Computed values

Formula & Space group & Theory & Remark & E$_{mix}$ (ref. Cs$_{2}$SnI$_{6}$ and Rb$_{2}$SnI$_{6}$, both Fm$\bar{3}$m) [meV per atom] \\
\hline
CsRbSnI$_{6}$ & F$\bar{4}$3m & MACE-MPA-0 (machine-learned potential) & doubtful: the cell and its end members may not have kept one structure & 0.264 \\